First-principles data

[DFT-HSE06] Cu₃AsS₄ in Pmn2₁, Sn at the Cu position (Sn_Cu) (site 2 of 2), 1 out of 12 (remark: doubtful: it includes the strain energy of another functional's geometry): substitution energy E_sub = 2.32 eV
[GW (G0W0 from PBEsol)] Sr₃SeTe₂ (0 0 1) surface in Immm, slab thickness = 13.8 Å: calculated min. direct gap = 3.137 eV
[DFT-r2SCAN] W₂MoCrN₄ (112̄0) surface in P6̄m2, slab thickness = 5.6 Å: DOS within ~0.2 eV of EF = 0.468 states/eV per atom
[DFT-HSE06] rutile-type nickel(II) fluoride, Cl at the F position (Cl_F), 1 out of 16: calculated max. energy gap near EF = 5.375 eV, calculated electronic gap between occupied and empty levels = 5.375 eV, total magnetic moment per cell = 0.000 Bohr magnetons, maximum local spin moment = 1.808 Bohr magnetons [expt.: undoped NiF2 (P42/mnm): band gap = 9.0 eV]
[DFT-HSE06] TiAl3-type VPt₃, Li at the Pt position (Li_Pt) (site 2 of 2), 1 out of 24: substitution energy E_sub = -0.05 eV
[PBEsol0] hexagonal perovskite Ba₅Ta₄O₁₅, Ge at the O position (Ge_O) (site 3 of 3), 1 out of 15: calculated electronic gap between occupied and empty levels = 0.000 eV
[DFT-r2SCAN] ZrCuGaGe in P4/nmm, neutral Ge vacancy, 32-atom cell: DOS within ~0.4 eV of EF = 0.509 states/eV per atom
[AM05+U] GdPd₄In in F4̄3m: magnetic moment = 1.18 μB/atom
[SevenNet-0 (machine-learned potential)] Ba₃Mg₄Au₄ in Immm: mean atomic volume = 28.1 Å^3/atom
[TASK] MgPb₃S₃Se (0 1 0) surface in Cm, slab thickness = 4.1 Å: IP = 5.15 eV
[rMS-RPBEl] RbSrCl₂Br (1 0 1) surface in P4/mbm, slab thickness = 4.7 Å: E_vac − E_CBM = 1.93 eV
[HISS] ZrWCoSi2 in I-4m2, (100) surface, 3.7 Å film: maximum local spin moment = 1.683 Bohr magnetons